r2SCAN+rVV10 predicts that pseudomorphic Pd on Ir(110) (1 monolayer) has an electronic work function (EWF) of 4.80 eV, a nearest-neighbor distance from the first layer to substrate Ir of 2.69 Å, a Bader charge per atom in the first layer of -0.02 e, a layer-resolved Hirshfeld spin moment per atom of the top layer, absolute value of 0.02 Bohr magnetons and a d-band center of the top layer relative to the Fermi level of -2.27 eV.
PBEsol ΔSCF on r2SCAN+rVV10 geometries gives a Ru atom (in C8H10O2Ru; bonded to 6 C, and to Ti of the surface) of the adsorbed product of the step Ru(dmbd)(CO)3 → Ru(dmbd)(CO)2* + CO* (dmbd = 2,3-dimethylbutadiene) on clean (100)-oriented TiN surface (adsorbed at an areal density of 0.86/nm²) (remark: not checked against measurements; the product may have lower forms; less sure for a transition metal in a compound) a core-level Ru 3d5/2 binding-energy shift (relative to Ru bonded to 7 C in gaseous Ru(dmbd)(CO)3, after adding the adsorbate-free surface's work function) of -3.97 eV.
harmonic transition-state theory on RPBE//rev-vdW-DF2 predicts that the reaction CH3N(C)CH2CH2N(CH2)CH3* → CH3N(C)CH2CH2N(CH)CH3* + H* on Al/Ni-terminated NiAl(110) has a lg(k_fwd/s⁻¹) at 200 °C of 4.3, a lg(k_fwd/s⁻¹) at 300 °C of 5.8, a lg(k_fwd/s⁻¹) at 400 °C of 6.8 and a log₁₀(k_−1/s⁻¹), reverse step, per site with θ = 1 for each reacting adsorbate, T = 300 °C of 7.5.
ωB97M-V/SMD//B3LYP-D4 gives the aqueous cleavage of the Zn-O bond of Zn(OH)(H2O)2-OSn(OH)3 (a cluster model of an oxide of In, Ga, Zn or Sn, such as IGZO or ITO) by HF with H3O⁺ (3 further explicit waters, etchant at 1 mol/L, its parts already together, a path on which the metal first binds the new group) (remark: this method missed its lab check; includes the metal's uptake of water; the metal may hold too few waters; forms with a further bridge, which can be much lower, were left out) an electronic energy of the pre-reaction complex with respect to the separated reactants of -194.6 kJ/mol, a ΔE‡_el (separated reactants → TS1, Zn-F bond formation) of -191.9 kJ/mol, a ΔE_elec of Int1 (incoming non-aqua ligand coordinated to the metal, bond not yet cleaved) relative to infinitely separated reactants of -215.5 kJ/mol, an electronic energy of the hydrogen-transfer transition state (TS2) referenced to the infinitely separated reactants of -184.0 kJ/mol, an electronic energy of the second intermediate (bond intact, new non-water ligand on the metal) relative to separated reactants of -198.1 kJ/mol and an electronic energy of the post-reaction complex with respect to the separated reactants of -198.1 kJ/mol.
ωB97M-V//ωB97X-D3(BJ) gives the gas-phase ion-pair formation e⁻ + IrCp(NCMe) → IrCp⁻ + MeCN⁺ + e⁻ (NCMe: acetonitrile) (remark: not checked against measurements) a thermodynamic threshold (T = 0 K) of 12.47 eV.
ωB97M-V//ωB97X-D3(BJ) predicts that gaseous Se(vinyl) (name: vinylselenium) (remark: not checked against measurements; a ground state's spin is unsure) has a first adiabatic ionization energy (cation relaxes to a rearranged structure) of 8.55 eV.
rev-vdW-DF2 predicts that the reaction Sc(cyclo[C(CH2)CHCHCHCH])(MeCp)* → Sc(MeCp)* + cyclo[C(CH2)CHCHCHCH]* on Al/Sc-terminated Al3Sc(111) (remark: this method puts whole depositions too far uphill) has a ΔE_rxn (species adsorbed separately) of -0.10 eV.
r2SCAN+rVV10 gives a free-standing (110) film of 6 cation layers cut from tetragonal (P42/nmc) HfO2 (indexed on a 3.6 × 3.6 × 5.2 Å cell, with 1 × (O replaced by NH) on each face per 26 Å² cell) (remark: not checked against measurements; the film left that phase as it relaxed, and what it became depends on the search) a half the slab's total excess 2D stress along the 5.04 Å lattice vector (tensile positive) of 3.86 N/m, an excess stress per surface transverse to the 5.04 Å cell edge (positive values tensile) of 7.64 N/m and an absolute off-diagonal in-plane component of the excess stress tensor per face, with one axis along the 5.04 Å cell edge of 5.71 N/m.
RPBE predicts that Ru at the Σ3 (112)[1-10] symmetric tilt grain boundary in fcc Rh (one solute atom per 0.71 nm²) (remark: the same calculation in r2SCAN missed its lab check) has a min E_seg vs. substitutional solute in bulk Rh (E_seg < 0: segregation favored) of -0.02 eV.
r2SCAN+rVV10 predicts that the removal of one surface atom as SiHCl2(g) on Si(110), each top Si atom capped by one H, after adsorption of 3.2 HCl nm⁻² (simulation cell with a 1.25 nm² cross-section parallel to the surface) (remark: not checked against measurements; a rebuilt layer, which a real surface needn't reach; an upper bound) has a ΔE_removal at the most favorable site found, with any ligands drawn from the surface of 2.83 eV.
rev-vdW-DF2 on r2SCAN+rVV10 geometries gives the reaction Ti-O + H2O → Ti-OH + H-O of one molecule with one Ti-O bond in amorphous SrTiO3 (at the bond with the lowest transition state found) (remark: barely checked against measurements; a learned potential made the glass; probably about 0.2 eV too low, to judge by coupled cluster on molecules; the search is unsure in glasses with a metal; the molecule may have easier ways to react; the attacked bond doesn't fully break; a higher saddle may lie on the way; includes the molecule's move from another atom, where it may react more easily) an E_act with respect to the molecule's most favorable state next to the bond of 0.34 eV.
LAK on r2SCAN geometries gives a Zn atom (bonded to 3 O and 1 H; to 4 O without the defect; 1.80 Å from the defect) at an O vacancy holding one H (charge +1; as H on metal; the missing O was bonded to 1 Ga and 2 Zn; nearest metals Ga at 1.8 Å, Zn at 2.0 Å, Zn at 2.3 Å, Zn at 2.9 Å and Zn at 3.2 Å) in non-crystalline In–Ga–Zn oxide with [In]:[Ga]:[Zn] = 5:1:3 (remark: such values missed their lab check; a learned potential made the glass) an electric quadrupole interaction constant C_Q(⁶⁷Zn) of 21.8 MHz.